Simulation summary

trigonal CaYIrO₆ (space group P3̄1c, trigonal), Mössbauer signal from 193Ir nuclei by DFT (r2SCAN) => isomeric shift of iridium referred to Ir metal 1.56 mm/s
hexagonal Zr₃Ni₂IrAl₃ (space group P6̄2m, hexagonal), Mössbauer signal from 193Ir nuclei by DFT (r2SCAN) => isomeric shift of iridium referred to Ir metal 1.58 mm/s
Sc4IrZn (space group F-43m), 193Ir Mössbauer spectrum by DFT (r2SCAN) => isomeric shift of iridium referred to Ir metal 2.84 mm/s
hexagonal MgIr₃B₂ (space group P6/mmm, hexagonal), Mössbauer signal from 193Ir nuclei by DFT (r2SCAN) => isomeric shift of iridium referred to Ir metal -0.38 mm/s
rhombohedral CoNi₂IrAl₄ (space group R3̄m, rhombohedral), Mössbauer signal from 193Ir nuclei by DFT (r2SCAN) => isomeric shift of iridium referred to Ir metal 0.32 mm/s
tetragonal RuIrZn (space group I4mm, tetragonal), Mössbauer signal from 193Ir nuclei by DFT (r2SCAN) => isomeric shift of iridium referred to Ir metal 0.47 mm/s
cubic VFeIrAl (space group F4̄3m, cubic), Mössbauer signal from 193Ir nuclei by DFT (r2SCAN) => isomeric shift of iridium referred to Ir metal 1.26 mm/s
Ni2IrSn (space group P4/mmm), 193Ir Mössbauer spectrum by DFT (r2SCAN) => isomeric shift of iridium referred to Ir metal -0.42 mm/s